Calculated properties

Formula	System	Theory	Remark	Shortest nonbonded N···Zn distance between adsorbate N and surface Zn [Å]	Largest change in fluorine-nitrogen bond length on adsorption [Å]
NF3 adsorbed on hydroxylated wurtzite ZnO(10-10), with 3.0 terminal OH, 3.0 bridging OH and 3.0 H2O per nm²	coverage 0.75 per nm², intact	r²SCAN+rVV10	at best metastable, as a reacted form is lower in r2SCAN+rVV10	3.17	-0.009